LDA run on HfPtS4 (P2/m) (remark: doubtful: it includes the strain energy of another functional's geometry) finished: ΔHf = -1.02 eV per atom